Calculations on GaMn6DyGe5 in P-6m2 with r2SCAN yield a ΔH_f of -0.30 eV/atom.
With r2SCAN, we obtain for BaCd2P2O8 in R-3 a ΔH_f of -2.40 eV/atom.
With r2SCAN, we obtain for Zn4SeS3 in I-42m a ΔH_f of -0.94 eV/atom.
With r²SCAN+U+rVV10, we obtain for MoYO3 in Pnma a ΔH_f of -2.98 eV/atom.
Calculations on Be2TeSe in P-4m2 with r²SCAN+rVV10 yield a ΔH_f of -0.66 eV/atom.
With r²SCAN+rVV10, we obtain for Chevrel phase Mo6CeS8 a ΔH_f of -1.10 eV/atom.
With r2SCAN, we obtain for Ga2Pd5Ca in I4/mmm (no spin) a ΔH_f of -0.66 eV/atom.
With r²SCAN+rVV10, we obtain for PdSr in Cmcm a ΔH_f of -0.58 eV/atom.
Calculations on MgAl2SiN4 in Pmn21 with r²SCAN+rVV10 yield a ΔH_f of -1.55 eV/atom.
With SCAN, we obtain for Hf2Ba3O7 in I4/mmm a ΔH_f of -3.53 eV/atom.
Calculations on Al4Ba in I4/mmm with PBEsol yield a ΔH_f of -0.25 eV/atom. When Al4Ba (I4/mmm) is measured, the formation enthalpy is -28 kcal/mol (298 K).
With HSE06+D3, we obtain for Ga4CdAs4S in R3m a ΔH_f of -0.48 eV/atom.
Calculations on VCr2Te4 in C2/m with r²SCAN+rVV10 yield a ΔH_f of -0.51 eV/atom.
Calculations on CuO in P42/mmc with r2SCAN yield a ΔH_f of -0.76 eV/atom. In experiments on CuO (tenorite, C2/c), the formation enthalpy is -37.6 kcal/mol, or -0.815 eV/atom (298 K).
Calculations on VTiN in P4/nmm with r2SCAN yield a ΔH_f of -1.35 eV/atom.
With r²SCAN+rVV10, we obtain for Si2(CN2)N2 in Pc (no spin) a ΔH_f of -0.81 eV/atom.